First-principles data

Formula, Symmetry, Case, Theory, Remark, Energy difference E − E_NM per 24-atom cell [eV]
tungsten carbide, "P6̄m2, hexagonal", "self-supporting film (orientation (112̄0), thickness 1.75 nm), 12 atomic layers, in a competing spin state with moments of up to 0.09 μB that sum to 0.16 μB", RPBE on rescaled r2SCAN geometries, functionals differ widely on its moments, 0.00